DFT results

WC predicts that MgSrO4 (space group C2) has a calculated smallest direct gap of 3.430 eV.